Simulation summary

Crystal & Symmetry & Case & Functional & Remark & Result \\
\hline
ordered Mg$_{0.125}$Zn$_{0.875}$Se & F$\bar{4}$3m & $\mathrm{Sn_{Se}}$ defect, an ordered alloy, on the 16e site with 4 Zn neighbours at a mean 2.47 Å & DD-RSH-CAM & - & zero-phonon line energy E$_{ZPL}$ for capture of a hole by the defect with charge 0 1.64 eV; structural relaxation energy after a defect of charge 0 captures a hole 0.37 eV; average phonon energy ⟨ħω⟩ for hole trapping at a defect of charge 0 23 meV; lower limit on the Huang–Rhys factor for hole capture by a center of charge 0 16.3; classical energy barrier for hole capture by multiphonon emission at charge 0 1.07 eV; peak photon energy emitted if hole capture by the 0 charge state is radiative 1.26 eV \\
InAlP2 & P-4m2 & Rh on Al's site & HSE06 & a lower state may be missing & zero-phonon energy for electron capture at a centre of charge 0 1.18 eV; Franck–Condon relaxation energy on electron trapping by the 0 charge state 0.20 eV; mean energy of the phonons coupled to electron capture by a center of charge 0 37 meV; Huang–Rhys factor S (lower bound, electron capture, q = 0) 5.4; classical barrier height E$_{b}$ for radiationless electron capture at defect charge 0 1.22 eV; photoluminescence peak energy for radiative recombination of a conduction-band electron with the defect in charge state 0 0.98 eV \\
2H-MoTe2 & P63/mmc & Br on Te's site & DD-RSH-CAM & this method missed its lab check on levels & zero-phonon line energy E$_{ZPL}$ for capture of a hole by the defect with charge 0 0.71 eV; structural relaxation energy after a defect of charge 0 captures a hole 0.17 eV; average phonon energy ⟨ħω⟩ for hole trapping at a defect of charge 0 21 meV; lower limit on the Huang–Rhys factor for hole capture by a center of charge 0 8.4; classical energy barrier for hole capture by multiphonon emission at charge 0 0.42 eV; peak photon energy emitted if hole capture by the 0 charge state is radiative 0.54 eV \\
tetragonal MgZnSe₂ & P-4m2 & K-on-Zn substitution, ordered phase of the alloy & HSE06 & a lower state may be missing; a charge may not be stable; not checked against measurements & zero-phonon energy for electron capture at a centre of charge 0 2.45 eV; Franck–Condon relaxation energy on electron trapping by the 0 charge state 0.39 eV; mean energy of the phonons coupled to electron capture by a center of charge 0 26 meV; Huang–Rhys factor S (lower bound, electron capture, q = 0) 15.0; classical barrier height E$_{b}$ for radiationless electron capture at defect charge 0 2.70 eV; photoluminescence peak energy for radiative recombination of a conduction-band electron with the defect in charge state 0 2.06 eV \\
stibnite Sb$_{2}$S$_{3}$ & - & $\mathrm{C_{Sb}}$ defect, on the 4c site with 5 S neighbours at a mean 2.70 Å & DD-RSH-CAM & a charge may not be stable; this method missed its lab check on levels & zero-phonon line energy E$_{ZPL}$ for capture of a hole by the defect with charge -1 1.58 eV; structural relaxation energy after a defect of charge -1 captures a hole 0.31 eV; average phonon energy ⟨ħω⟩ for hole trapping at a defect of charge -1 36 meV; lower limit on the Huang–Rhys factor for hole capture by a center of charge -1 8.8; classical energy barrier for hole capture by multiphonon emission at charge -1 1.28 eV; peak photon energy emitted if hole capture by the -1 charge state is radiative 1.27 eV \\
cristobalite-like GeSe2 & I-42d & B on Se's site & r2SCAN+rVV10 with HSE06 band edges & a charge may not be stable & zero-phonon line energy E$_{ZPL}$ for capture of a hole by the defect with charge -2 1.76 eV; structural relaxation energy after a defect of charge -2 captures a hole 0.39 eV; full width at half maximum of the emission band at 300 K for hole capture at charge -2 0.34 eV \\
Mg3CdTe4 & P-43m & Hf on Mg's site, an ordered alloy & r2SCAN+rVV10 with HSE06 band edges & - & zero-phonon line energy E$_{ZPL}$ for capture of a hole by the defect with charge +1 1.50 eV; structural relaxation energy after a defect of charge +1 captures a hole 0.27 eV; average phonon energy ⟨ħω⟩ for hole trapping at a defect of charge +1 22 meV; lower limit on the Huang–Rhys factor for hole capture by a center of charge +1 12.1; classical energy barrier for hole capture by multiphonon emission at charge +1 1.43 eV; full width at half maximum of the emission band at 300 K for hole capture at charge +1 0.28 eV \\
GaAl3P4 & P-43m & Re on Ga's site, an ordered alloy & DD-RSH-CAM & - & zero-phonon energy for electron capture at a centre of charge +1 1.52 eV; Franck–Condon relaxation energy on electron trapping by the +1 charge state 0.12 eV; photoluminescence peak energy for radiative recombination of a conduction-band electron with the defect in charge state +1 1.40 eV; emission FWHM at 300 K for electron capture in charge state +1 0.18 eV \\